DFT results

initially bare TiN(100), then modified (added F: 8.4 per nm²), recoil ejection of TiF from the surface, kick along the outward normal to the group TiF as a whole, which has 5 Ti-N bonds to the surface and whose Ti lies 1.77 Å below the highest atom, 0.71 nm² cell at 0 K, one trajectory after a recoil of 10.97 eV; r2SCAN molecular dynamics; z(85.65 fs) − z(0) for TiF 3.55 angstrom; z(102.09 fs) − z(0) for TiF 4.04 angstrom; z(121.74 fs) − z(0) for TiF 4.53 angstrom; z(144.2 fs) − z(0) for TiF 5.03 angstrom; z(169.46 fs) − z(0) for TiF 5.54 angstrom